An In atom (bonded to 5 O at 2.02 to 2.35 Å) in low-density amorphous InGaZnO4 (5.24 g/cm³) (defect-free, quenched sample 5) was studied in DFT (r2SCAN) (remark: such values missed their lab check, which had only other elements; a learned potential made the glass), where its quadrupole coupling C_Q of ¹¹⁵In equals 235 MHz and its field-gradient asymmetry η equals 0.51.